Simulation summary

According to r2SCAN+rVV10, RbHSeO4 (space group P2_12_12_1) has a magnetization M of 0.00 μB per atom.